tetragonal CaRuNiGa2(100) surface [I-4m2, no. 119], film thickness 8.3 Å; DFT (LDA) (remark: doubtful: it includes the strain energy of another functional's geometry); surface energy: 1.66 J/m2
cubic CoAsTe(001) surface [P2_13, no. 198], film thickness 14.8 Å; DFT-HSE06; surface energy: 0.91 J/m2
CaRuO3 [Pnma], (001) surface, 5.3 Å film; r2SCAN+rVV10 (remark: doubtful: it includes the strain energy of another functional's geometry); surface energy: 1.60 J/m2
tetragonal MnFeGa(110) surface [I4mm, no. 107], film thickness 9.2 Å; PET-OMat-S (machine-learned potential); surface energy: 1.80 J/m2
hexagonal YScCS(11-20) surface [P6_3mc, no. 186], film thickness 8.9 Å; r2SCAN+SOC (remark: doubtful: it includes the strain energy of another functional's geometry); surface energy: 1.63 J/m2
trigonal CsMnBiCl6(11-20) surface [P312, no. 149], film thickness 13.7 Å; r2SCAN+rVV10 (remark: doubtful: it includes the strain energy of another functional's geometry); surface energy: 0.23 J/m2
tetragonal Ta2MoSi2(100) surface [P4/mbm, no. 127], film thickness 6.5 Å; HSE03 (remark: doubtful: it includes the strain energy of another functional's geometry); surface energy: 2.56 J/m2
orthorhombic HfTiBi(100) surface [Pnma, no. 62], film thickness 10.9 Å; DFT-PBEsol; surface energy: 1.81 J/m2
Ta5W6Mo [Immm], (001) surface, 20.3 Å film; DFT-PBEsol; surface energy: 3.21 J/m2
B19 MoRh(100) surface, film thickness 8.8 Å; DFT-HSE06 (remark: doubtful: it includes the strain energy of another functional's geometry); surface energy: 2.50 J/m2
monoclinic CdSnZn2Te4(100) surface [C2/m, no. 12], film thickness 20.5 Å; PET-OMat-S (machine-learned potential); surface energy: 0.12 J/m2
rhombohedral NbCo3(0001) surface [R-3m, no. 166], film thickness 20.5 Å; DFT-r2SCAN (remark: doubtful); surface energy: 1.93 J/m2